Cu2NiO4 in Imma, #74 was studied in SevenNet-0 (machine-learned potential) (remark: doubtful: it relaxed to a cell whose proportions differ from the given one's by over 8%), where its K_0 equals 127 GPa.

ordered Sn0.5Si0.5O2 in C2221, #20 was studied in r2SCAN meta-GGA, where its cell length a equals 7.209 Å, its b equals 7.226 Å and its c equals 7.415 Å.

Within TPSS, Cd_{Bi} in Ag3Bi in Pm-3m, #221 (1 in 8) (remark: doubtful) is found to have a near-Fermi-level density of states (DOS, window half-width ≈ 0.4 eV) of 0.254 states/eV per atom.

the ordered Hf0.5Zr0.5Si (010) surface in P21/m, #11 (5.7 Å film) was studied in PET-OMat-S (machine-learned potential), where its surface energy σ equals 1.8 J/m2.

the ZrCuSiP (100) surface in P4/nmm, #129 (5.3 Å film) was studied in r2SCAN meta-GGA, where its near-Fermi-level density of states (DOS, window half-width ≈ 0.2 eV) equals 0.667 states/eV per atom.

Within DFT-LDA, P_{S} (4-fold site) in AgTaS3 in Cmcm, #63 (16.7% P) (remark: doubtful) is found to have a near-Fermi-level density of states (DOS, window half-width ≈ 0.4 eV) of 0.252 states/eV per atom.

Within rVV10, a two-dimensional crystal of Sc2Ge2Se5 in P-3m1, #164 (1 layer) is found to have an E_vac − E_VBM of 6.1 eV.

Within rSCAN, the (11-20) surface of BeZnO2 in P3m1 (7.4 Å film) is found to have an E_vac − E_VBM of 6.3 eV.

Within DFT (PBEsol), Ge_{Al} (site 2 of 3) in ordered Ga0.5Al1.5O3 in R3, #146 (1 in 12) is found to have a substitution energy E_sub of 6.0 eV.

Neutral Vac_{Ga} in Ga2AlPAs2 in I-4m2, #119 (under +2% of biaxial strain in the (001) plane (on the ordered crystal's own axes), 30-atom cell, from the pure elements) was studied in RPBE (remark: doubtful: it includes the strain energy of another functional's geometry), where its formation enthalpy equals 3.8 eV.

Within DFT (PBEsol), VNbO5 in P2/m (remark: doubtful) is found to have a cell length a of 5.338 Å and a c of 11.97 Å.

Within HSE06@PBE, BiSbSeTe2 in C2/m is found to have a theoretical energy gap of 0.5 eV.

The (100) surface of Ti3MoSi2C6 in C2 (14.5 Å film) was studied in r2SCAN+D3(BJ) (remark: doubtful: it includes the strain energy of another functional's geometry), where its surface energy σ equals 1.8 J/m2.

Within DFT (PBE), the (010) surface of MgCdZn2O4 in Cm (5.1 Å film) is found to have a surface energy σ of 0.9 J/m2.

the wurtzite SiC (10-10) surface (8.0 Å film, hydrogen-capped) was studied in r2SCAN meta-GGA, where its theoretical lowest direct band-gap energy E_dir equals 3.658 eV. In the lab, bulk SiC (3C, F-43m) shows a smallest direct gap of 6.0 eV (298 K).

Within PBE+D3(BJ), SnPt2SSe5 in Cm, #8 is found to have a cell length a of 19.51 Å, a b of 3.765 Å, a c of 5.209 Å, a crystal density of 8.121 g/cm3, a mean nearest-neighbor separation of 2.510 Å and a lattice parameter β (conventional cell) of 90.37 degrees.

the beta-Sn (100) surface (17.3 Å film) was studied in WC (remark: doubtful: it includes the strain energy of another functional's geometry), where its surface energy σ equals 0.5 J/m2. When Sn (I41/amd) is measured, the mean surface energy is 0.685 J/m² (solid-vapour, at the melting point).

Within MEAM (force field), C14 Laves phase NbFe2 is found to have a mean atomic volume of 14 Å3/atom.

the SnPbGe2 (11-20) surface in P3m1, #156 (8.9 Å film) was studied in DFT (PBE), where its mean nearest-neighbor separation equals 2.702 Å, its distance between the top and bottom atomic planes of the slab equals 7.369 Å and its shortest interatomic distance d_min equals 2.662 Å.

Within HSE06@PBE, a film, in (101) orientation, of HfO2 (about 9 Å thick, with S for the outermost O) is found to have a conduction band minimum below the vacuum level of 4.1 eV.

ordered CdS0.25Se0.75 in Cm, #8 was studied in revPBE+D3(BJ), where its theoretical lowest direct band-gap energy E_dir equals 0.872 eV.

Ba2PtAuAs2 in P-6m2 was studied in DFT (PBEsol), where its arithmetic mean of the Voigt and Reuss shear moduli equals 32.61 GPa, its VRH Young's modulus equals 84.27 GPa, its elastic modulus C11 equals 137.3 GPa, its elastic modulus C12 equals 70.97 GPa, its elastic modulus C13 equals 32.92 GPa and its elastic modulus C33 equals 88.97 GPa.

Within PBEsol0, neutral N_{i} in GeSi2N4 in Cc, #9 (28-atom cell) is found to have a theoretical HOMO-LUMO energy gap ΔE_HL of 2.888 eV, a cell spin magnetic moment of 1 Bohr magnetons and a max. atomic spin moment m_s of 0.329 Bohr magnetons.

Within DFT (PBE), the (001) surface of alpha-cristobalite SiO2 in P43212 (7.0 Å film) (remark: doubtful: it includes the strain energy of another functional's geometry) is found to have a surface energy σ of 1.9 J/m2. Experiment gives SiO2 (amorphous) a mean surface energy of 0.259 J/m² (296 K, surface in air, HF solution calorimetry).

Within DFT (PBEsol), the rock-salt PbTe (001) surface in Fm-3m, #225 (16.1 Å film) is found to have an E_vac − E_VBM of 4.6 eV. Measurements on PbTe (Fm-3m) find an ionisation energy of 5 eV (sum of gap and electron affinity).

Within DFT (PBE), the HfNiSi2 (100) surface in Pmn21, #31 (7.7 Å film) is found to have a near-Fermi-level density of states (DOS, window half-width ≈ 0.2 eV) of 0.376 states/eV per atom.

Within DFT-LDA, a neutral Te interstitial in MnTe in P-3m1 (36-atom cell, Mn-rich) (remark: doubtful: it includes the strain energy of another functional's geometry) is found to have a formation enthalpy of 3.7 eV.

CoCuRh4O8 in F-43m, #216 was studied in DFT-LDA, where its theoretical energy gap equals 0.0 eV.

The (11-20) surface of TaC in P63mc (6.9 Å film) was studied in DFT (PBEsol) (remark: doubtful: the average over energy may be far from the value at the Fermi level itself, and can even change the other way), where its near-Fermi-level density of states (DOS, window half-width ≈ 0.2 eV) equals 0.415 states/eV per atom.

MnTiI6 in R3 was studied in rev-vdW-DF2, where its cell length a equals 6.999 Å, its c equals 19.67 Å, its crystal density equals 5.159 g/cm3, its mean nearest-neighbor separation equals 2.771 Å and its average layer spacing d_avg equals 6.558 Å.

Within DFT (PBE), neutral In_{i} in ordered InP0.5As0.5 in P3m1, #156 (32-atom cell) is found to have a largest atomic shift in the host crystal of 0.267 Å.

Within DFT-LDA, Ti2CN in R-3m, #166 is found to have a cell length a of 2.983 Å, a c of 29.23 Å, a crystal density of 5.384 g/cm3, a mean nearest-neighbor separation of 2.099 Å and a shortest interatomic distance d_min of 2.092 Å.